First-principles data

We ran r²SCAN on an O atom (bonded to 2 In, 1 Ga and 1 Zn; 3.05 Å from the defect) at an O vacancy (charge +2; the missing O was bonded to 1 In and 2 Ga; nearest metals Ga at 2.2 Å, In at 2.5 Å, Ga at 2.7 Å, Ga at 3.2 Å and In at 3.7 Å) in amorphous InGaZnO<sub>4</sub> quenched at 3 K/ps (remark: such values missed their lab check; a learned potential made the glass; includes a lasting rearrangement of the glass; the sign means little, as η is near 1) and found that its nuclear quadrupole coupling constant C_Q of ¹⁷O is 3.00 MHz and its electric field gradient asymmetry parameter is 0.94.